Computed values

[DFT-PBEsol] OH-terminated α-cristobalite SiO₂(101) with 4.9 single Si-OH groups per nm², band of the bend of OH bonded to Si (mixed with the Si-O stretch of OH bonded to Si; motion of the slab's own bonds; 3 modes per cell) at the reacting site before the step O-H* + Si(nPr)(OMe)3 → O-Si(nPr)(OMe)2* + MeOH, cell covering 1.6 square nanometres (remark: not checked against measurements): infrared band strength per cell for out-of-plane polarisation = 29 km/mol